First-principles data

According to detailed balance with unit sticking on rev-vdW-DF2, CH3NC(CH3)NCH2 adspecies on the Al termination of Ni2Al3(10-11) (remark: this method missed its lab check on binding energies) has a log10 of the desorption rate constant in s⁻¹ (200 °C) of -23.0, a log10 of the desorption rate constant in s⁻¹ (300 °C) of -15.6 and a log10 of the desorption rate constant in s⁻¹ (400 °C) of -10.4.

At the detailed balance with unit sticking on optB88-vdW//rev-vdW-DF2 level, AlH(CH3)Cl adspecies on the Al termination of NiAl(100) (remark: the same calculation in rev-vdW-DF2 missed its lab check on binding energies) shows a log10 of the desorption rate constant in s⁻¹ (200 °C) of -9.0, a log10 of the desorption rate constant in s⁻¹ (300 °C) of -4.4 and a log10 of the desorption rate constant in s⁻¹ (400 °C) of -1.2.